Calculated properties

N-decorated O vacancy near the interface of amorphous HfO$_{2}$ on amorphous InGaZn$_{4}$O$_{7}$, in the amorphous InGaZn$_{4}$O$_{7}$, 6.7 Å away from interface 1 / r2SCAN (remark: one site in one model; a metastable level in HSE06; the glass itself may hold the carrier; includes a wider rearrangement of the stack; the same calculation in HSE06 missed its lab check) / transition level above valence band of amorphous InGaZn4O7 (+1/0): 0.70 eV
N-decorated O vacancy near the interface of amorphous Al$_{2}$O$_{3}$ on amorphous InGaZn$_{4}$O$_{7}$, in the amorphous InGaZn$_{4}$O$_{7}$, 6.4 Å away from interface 1 / r2SCAN (remark: one site in one model; the glass itself may hold the carrier; includes a wider rearrangement of the stack; the same calculation in HSE06 missed its lab check) / transition level above valence band of amorphous InGaZn4O7 (+3/+2): 0.41 eV / transition level above valence band of amorphous InGaZn4O7 (+2/+1): 0.58 eV / transition level above valence band of amorphous InGaZn4O7 (+2/-1): 0.55 eV / transition level above valence band of amorphous InGaZn4O7 (+1/-1): 0.54 eV